Simulation summary

| Formula | Symmetry | Method | Mixing enthalpy with respect to Amm2 BAl3N3P and Amm2 BIn3N3P [meV atom⁻¹] |
|---|---|---|---|
| BAl2InN3P | Amm2, orthorhombic | AM05 | -13.25 |